Computed values

Within DFT (PBEsol), ordered Mg0.25Zn0.75Pt in I4/mmm (remark: without LO-TO splitting) is found to have a highest Γ-point phonon frequency of 318 cm^-1.

Ca2MgAsN in P4/mmm was studied in HSE06 hybrid DFT (remark: without LO-TO splitting), where its highest Γ-point phonon frequency equals 542 cm^-1.

Within DFT (PBEsol), In2AlP3 in Imm2 (remark: without LO-TO splitting) is found to have a highest Γ-point phonon frequency of 418 cm^-1.

Within DFT (PBEsol), Sc9Al3SO2 in P-3m1 (remark: without LO-TO splitting) is found to have a highest Γ-point phonon frequency of 518 cm^-1.

Within SOGGA, Ti6ZnGa in Pm-3 (remark: without LO-TO splitting) is found to have a highest Γ-point phonon frequency of 339 cm^-1.

Ti2CrAg in P4/mmm was studied in MACE-MPA-0 (machine-learned potential) (remark: doubtful: it relaxed to a cell whose proportions differ from the given one's by over 8%; without LO-TO splitting), where its highest Γ-point phonon frequency equals 234 cm^-1.

Fe6AlSi in P-6m2 was studied in PET-OMat-S (machine-learned potential) (remark: without LO-TO splitting), where its highest Γ-point phonon frequency equals 373 cm^-1.

Within PET-OMAD-S (machine-learned potential), NbPt5Zn2 in I4/mmm (remark: without LO-TO splitting) is found to have a highest Γ-point phonon frequency of 218 cm^-1.